Simulation summary

Q: What does RPBE give for the Σ9 (114)[1-10] symmetric tilt grain boundary in bcc Mo (tension along z (GB normal) at 0 K, εxx = εyy = 0, 36-site bicrystal, min. width 4.5 Å, inter-GB distance 14 Å, ENCUT = 520 eV, εzz referred to the pure bicrystal length, σzz > 0 for tension)?
A: The normal stress (at 0% strain) is -0.3 GPa, the normal stress (at 3% strain) is 8.7 GPa, the normal stress (at 6% strain) is 16.1 GPa, the normal stress (at 9% strain) is 21.6 GPa, the normal stress (at 12% strain) is 24.8 GPa and the normal stress (at 12.75% strain) is 24.6 GPa.

Task: estimate the GGA-PBEsol result for substitutional Sb at the Σ5(310)[001] symmetric tilt grain boundary in fcc Cu (one Sb per 0.20 nm² of grain boundary, 0 K tensile test along the boundary normal without Poisson contraction, 40-site bicrystal, smallest width 3.6 Å, boundary separation 12 Å, strain referenced to the pristine bicrystal length, tensile positive).
Answer: normal stress (at 0% strain) -5.9 GPa, normal stress (at 3% strain) -0.1 GPa, normal stress (at 6% strain) 5.0 GPa, normal stress (at 9% strain) 9.1 GPa, normal stress (at 12% strain) 12.3 GPa and normal stress (at 15% strain) 14.5 GPa

Q: What does r²SCAN give for the O interstitial at the Σ9 [1-10](114) symmetrical tilt boundary in bcc W (one O per 0.21 nm² of grain boundary, 0 K tensile test along the boundary normal without Poisson contraction, 34-site bicrystal, smallest width 4.5 Å, boundary separation 13 Å, strain referenced to the pristine bicrystal length, tensile positive)?
A: The normal stress (at 0% strain) is -7.1 GPa, the normal stress (at 3% strain) is 6.6 GPa, the normal stress (at 6% strain) is 17.6 GPa, the normal stress (at 9% strain) is 22.1 GPa, the normal stress (at 12% strain) is 25.5 GPa and the normal stress (at 13.5% strain) is 26.9 GPa.

Q: What does RPBE give for the Σ7 (321)[-111] symmetric tilt grain boundary in fcc Al (tension along z (GB normal) at 0 K, εxx = εyy = 0, 52-site bicrystal, min. width 4.9 Å, inter-GB distance 14 Å, ENCUT = 450 eV, εzz referred to the pure bicrystal length, σzz > 0 for tension)?
A: The normal stress (at 15.75% strain) is 8.1 GPa, the normal stress (at 16.5% strain) is 7.2 GPa, the normal stress (at 18% strain) is 7.5 GPa, the normal stress (at 21% strain) is 6.4 GPa and the normal stress (at 24% strain) is 6.5 GPa.